With GGA-PBEsol, we obtain for orthorhombic FeCdIn8 (No. 21) a net magnetic moment μ of 0.17 μ_B/atom. With vdW-DF-cx, we obtain for rhombohedral Al5PAs4 (No. 160) (-0.5% biaxial strain in the (0001) plane) a cell volume per atom of 22.7 Å^3/atom. With GGA-PBE, we obtain for trigonal YScGaN3 (No. 156) (-2% biaxial strain in the (0001) plane) a unit-cell edge length a of 3.203 Å, a cell parameter along the c axis of 7.853 Å, a theoretical density of 5.847 g/cm3, an average nearest-neighbour interatomic distance of 2.239 Å, a minimum first-shell distance around Y of 2.349 Å and a d_max from Y to its first coordination shell of 2.352 Å. Calculations on tetragonal ZrPb3 (No. 139) with SevenNet-l3i5 (machine-learned potential) yield a C11 of 76.28 GPa, a C12 of 80.14 GPa, a C13 of 39.47 GPa, a C33 of 79.96 GPa and a C44 of 6.39 GPa. With WC, we obtain for TiSiC2 (R3m) (+2% biaxial strain in the (0001) plane) (remark: doubtful) an electron band mass of 0.97 m_e. With GFN1-xTB (tight binding), we obtain for zinc-blende AlAs (F-43m) a bulk elastic modulus of 66 GPa. In the lab, it shows a bulk modulus of 77 GPa (zincblende). Calculations on tetragonal Sr2PdTeO6 (No. 87) with WC yield a directional harmonic mean hole mass ⟨1/mh*⟩⁻¹ of 1.258 m_e. With GGA-PBE, we obtain for rhombohedral Ge2ZrTiO6 (No. 160) a directional harmonic mean hole mass ⟨1/mh*⟩⁻¹ of 1.583 m_e and a total energy with respect to the Pmm2 structure of -83.92 meV atom⁻¹.